Computed values

At the PBE0-D3(BJ) level, the gas-phase reaction ZnMe2(SMe2) → ZnMe2 + Me2S (remark: not checked against measurements) shows a BDE at 298 K of 24.5 kJ/mol and a ΔrS(298 K, 1 bar) of 131 J/(mol K).

At the ωB97M(2)//PBE0-D3(BJ) level, the gas-phase reaction Hf(NH2)(OMe)3 → Hf(NH2)(OMe)2 + OMe (remark: not checked against measurements) shows a BDE at 298 K of 486.4 kJ/mol.

At the r²SCAN-D4//PBE0-D3(BJ) level, the gas-phase reaction Ge(Me-amd)2 → Ge(Me-amd) + Me-amd (Me-amd: N,N'-dimethylacetamidinato) (remark: not checked against measurements) shows a BDE at 298 K of 274.3 kJ/mol.

At the ωB97M-V//PBE0-D3(BJ) level, the gas-phase reaction SbH2(OH) → SbH2 + OH (remark: not checked against measurements) shows a BDE at 298 K of 316.2 kJ/mol, a ΔG (298 K, 1 bar) of 273 kJ/mol, a ΔG (500 K, 1 bar) of 244 kJ/mol and a ΔG (700 K, 1 bar) of 215 kJ/mol.

According to ωB97M(2)//PBE0-D3(BJ), the gas-phase reaction InF3(OH2) → InF3 + H2O (remark: this method missed its lab check) has a BDE at 298 K of 95.5 kJ/mol.

According to CCSD(T)//PBE0-D3(BJ), the gas-phase reaction InMe2I → InMe2 + I (remark: not checked against measurements) has a BDE at 298 K of 308.5 kJ/mol.

According to PBE0-D3(BJ), the gas-phase reaction Ba(dmamp)2 → Ba(dmamp) + dmamp (dmamp: 1-dimethylamino-2-methyl-2-propoxo) (remark: not checked against measurements) has a BDE at 298 K of 400.7 kJ/mol and a ΔrS(298 K, 1 bar) of 217 J/(mol K).

At the ωB97M(2)//PBE0-D3(BJ) level, the gas-phase reaction TiF2 → TiF + F shows a BDE at 298 K of 622.1 kJ/mol.